First-principles data

| formula | space group | method | magnetization M [μB/atom] |
|---|---|---|---|
| trigonal Ge4Sb2Te7 | - | r2SCAN+rVV10 | 0.00 |
| Rb2Se2O5 | P1 | r2SCAN+rVV10 | 0.00 |